Calculated properties

formula	method	NN Cu–O separation [angstrom]	NN Tl–O separation [angstrom]	NN Y–O separation [angstrom]	NN Ba–O separation [angstrom]
Tl-1212 TlBa$_{2}$YCu$_{2}$O$_{7}$	r2SCAN+U	1.93	2.07	2.40	2.60